When double perovskite Ba₂InNbO₆ is calculated with HSE06, the computed band gap Eg is 5.1 eV.